DFT results

Compound  Space group  Theory  Result
trigonal tellurium  P3121, no. 152  r2SCAN+rVV10  Te RMS displacement per axis at 298 K 0.123 Å
manganese aluminum silicide MnAlSi  Pnma, no. 62  r2SCAN meta-GGA  Mn RMS displacement per axis at 298 K 0.051 Å; Al RMS displacement per axis at 298 K 0.063 Å; Si RMS displacement per axis at 298 K 0.064 Å
SrSnSi3O9  P-6c2, no. 188  r2SCAN meta-GGA  Sr RMS displacement per axis at 298 K 0.104 Å; Sn RMS displacement per axis at 298 K 0.065 Å; Si RMS displacement per axis at 298 K 0.065 Å; O RMS displacement per axis at 298 K 0.090 Å
FeB-type manganese monoboride  Pnma, no. 62  r2SCAN meta-GGA  Mn RMS displacement per axis at 298 K 0.049 Å; B RMS displacement per axis at 298 K 0.061 Å
post-perovskite calcium ruthenium trioxide  -  r2SCAN meta-GGA  Ca RMS displacement per axis at 298 K 0.073 Å; Ru RMS displacement per axis at 298 K 0.052 Å; O RMS displacement per axis at 298 K 0.071 Å
rubidium gold bromide RbAuBr3  C2/m, no. 12  r2SCAN+rVV10  Rb RMS displacement per axis at 298 K 0.226 Å; Au RMS displacement per axis at 298 K 0.146 Å; Br RMS displacement per axis at 298 K 0.194 Å
aluminium trifluoride (AlF3)  Im-3, no. 204  r2SCAN meta-GGA  Al RMS displacement per axis at 298 K 0.062 Å; F RMS displacement per axis at 298 K 0.090 Å
strontium cadmium iridium oxide Sr3CdIrO6  R-3c, no. 167  r2SCAN meta-GGA  Sr RMS displacement per axis at 298 K 0.078 Å; Cd RMS displacement per axis at 298 K 0.082 Å; Ir RMS displacement per axis at 298 K 0.057 Å; O RMS displacement per axis at 298 K 0.085 Å
Cs2Al2Sb2O7  P-3m1, no. 164  r2SCAN meta-GGA  Cs RMS displacement per axis at 298 K 0.124 Å; Al RMS displacement per axis at 298 K 0.097 Å; Sb RMS displacement per axis at 298 K 0.099 Å; O RMS displacement per axis at 298 K 0.121 Å
Ge2ON2  Imm2  r2SCAN meta-GGA  Ge RMS displacement per axis at 298 K 0.064 Å; O RMS displacement per axis at 298 K 0.090 Å; N RMS displacement per axis at 298 K 0.077 Å
lanthanum oxyselenide (La2O2Se)  P-3m1, no. 164  r2SCAN meta-GGA  La RMS displacement per axis at 298 K 0.070 Å; O RMS displacement per axis at 298 K 0.087 Å; Se RMS displacement per axis at 298 K 0.082 Å
barium hafnium zirconium oxide Ba2HfZrO6  Fm-3m, no. 225  r2SCAN meta-GGA  Ba RMS displacement per axis at 298 K 0.083 Å; Hf RMS displacement per axis at 298 K 0.053 Å; Zr RMS displacement per axis at 298 K 0.055 Å; O RMS displacement per axis at 298 K 0.097 Å
TlPt2Se3  P-3m1  r2SCAN meta-GGA  Tl RMS displacement per axis at 298 K 0.138 Å; Pt RMS displacement per axis at 298 K 0.102 Å; Se RMS displacement per axis at 298 K 0.108 Å
cesium platinum hydride Cs2PtH6  Fm-3m, no. 225  r2SCAN meta-GGA  Cs RMS displacement per axis at 298 K 0.177 Å; Pt RMS displacement per axis at 298 K 0.155 Å; H RMS displacement per axis at 298 K 0.220 Å
Y2Cl3  C2/m  r2SCAN+rVV10  Y RMS displacement per axis at 298 K 0.093 Å; Cl RMS displacement per axis at 298 K 0.107 Å
thallium actinium iodide TlAcI  R-3m, no. 166  r2SCAN+rVV10  Tl RMS displacement per axis at 298 K 0.114 Å; Ac RMS displacement per axis at 298 K 0.111 Å; I RMS displacement per axis at 298 K 0.135 Å
platinum(IV) pyrophosphate (PtP2O7)  P21/c, no. 14  r2SCAN meta-GGA  Pt RMS displacement per axis at 298 K 0.056 Å; P RMS displacement per axis at 298 K 0.065 Å; O RMS displacement per axis at 298 K 0.089 Å
BaNdCuO2(BO3)  P4bm  r2SCAN meta-GGA  Ba RMS displacement per axis at 298 K 0.084 Å; Nd RMS displacement per axis at 298 K 0.065 Å; Cu RMS displacement per axis at 298 K 0.070 Å; B RMS displacement per axis at 298 K 0.074 Å; O RMS displacement per axis at 298 K 0.092 Å
K2CrOF5  Cmcm, no. 63  r2SCAN+U  K RMS displacement per axis at 298 K 0.156 Å; Cr RMS displacement per axis at 298 K 0.131 Å; O RMS displacement per axis at 298 K 0.191 Å; F RMS displacement per axis at 298 K 0.172 Å
barium hafnium titanium oxide Ba4Hf3TiO12  Amm2, no. 38  r2SCAN meta-GGA  Ba RMS displacement per axis at 298 K 0.078 Å; Hf RMS displacement per axis at 298 K 0.052 Å; Ti RMS displacement per axis at 298 K 0.066 Å; O RMS displacement per axis at 298 K 0.088 Å
manganese vanadium oxide MnVO4  Imma, no. 74  r2SCAN+U  Mn RMS displacement per axis at 298 K 0.070 Å; V RMS displacement per axis at 298 K 0.063 Å; O RMS displacement per axis at 298 K 0.080 Å
CuC4N2H4Cl2  C2/m  r2SCAN+rVV10  Cu RMS displacement per axis at 298 K 0.129 Å; C RMS displacement per axis at 298 K 0.131 Å; N RMS displacement per axis at 298 K 0.124 Å; H RMS displacement per axis at 298 K 0.199 Å; Cl RMS displacement per axis at 298 K 0.135 Å
YIrSn  Pnma  r2SCAN meta-GGA  Y RMS displacement per axis at 298 K 0.086 Å; Ir RMS displacement per axis at 298 K 0.083 Å; Sn RMS displacement per axis at 298 K 0.081 Å
Tl2Ti(IO3)6  R-3, no. 148  r2SCAN meta-GGA  Tl RMS displacement per axis at 298 K 0.158 Å; Ti RMS displacement per axis at 298 K 0.105 Å; I RMS displacement per axis at 298 K 0.103 Å; O RMS displacement per axis at 298 K 0.135 Å
LaCuHf2N4  Cmcm  r2SCAN meta-GGA  La RMS displacement per axis at 298 K 0.067 Å; Cu RMS displacement per axis at 298 K 0.069 Å; Hf RMS displacement per axis at 298 K 0.061 Å; N RMS displacement per axis at 298 K 0.069 Å
cerium yttrium nitride CeY4N5  I4/m, no. 87  r2SCAN meta-GGA  Ce RMS displacement per axis at 298 K 0.057 Å; Y RMS displacement per axis at 298 K 0.060 Å; N RMS displacement per axis at 298 K 0.073 Å
alpha-potassium octahydridotriborate  -  r2SCAN meta-GGA  K RMS displacement per axis at 298 K 0.206 Å; B RMS displacement per axis at 298 K 0.185 Å; H RMS displacement per axis at 298 K 0.262 Å
iron boride Fe3B2  P4/mbm, no. 127  r2SCAN meta-GGA  Fe RMS displacement per axis at 298 K 0.055 Å; B RMS displacement per axis at 298 K 0.066 Å
α-strontium metagermanate  -  r2SCAN meta-GGA  Sr RMS displacement per axis at 298 K 0.088 Å; Ge RMS displacement per axis at 298 K 0.077 Å; O RMS displacement per axis at 298 K 0.104 Å
strontium lead oxide Sr4PbO5  I4, no. 79  r2SCAN meta-GGA  Sr RMS displacement per axis at 298 K 0.085 Å; Pb RMS displacement per axis at 298 K 0.111 Å; O RMS displacement per axis at 298 K 0.099 Å
gold gallium oxide AuGaO2  R-3m, no. 166  r2SCAN meta-GGA  Au RMS displacement per axis at 298 K 0.076 Å; Ga RMS displacement per axis at 298 K 0.067 Å; O RMS displacement per axis at 298 K 0.072 Å
thulium uranium oxide Tm6UO12  R-3, no. 148  r2SCAN meta-GGA  Tm RMS displacement per axis at 298 K 0.065 Å; U RMS displacement per axis at 298 K 0.053 Å; O RMS displacement per axis at 298 K 0.081 Å